Simulation summary

rVV10 run on BrCl2NbO (C2/m), at a pressure of 8 GPa finished: lowest optical phonon at the zone centre (negative if imaginary) = 28.29 cm⁻¹
MACE-MPA-0 (machine-learned potential) run on sphalerite zinc telluride, +1.5% shear, axes [001] and [110] finished: energy relative to the unstrained cell = 0.602 meV/atom, shear stress = 0.428 GPa
M06-SX run on InN2Sc (P4/nmm) (remark: doubtful) finished: hole mass (harmonic mean over directions) = 0.471 m_e
r2SCAN run on wurtzite AlP (P63mc), +0.8% biaxial strain in the (0001) plane finished: strain normal to the (0001) plane = -0.368 %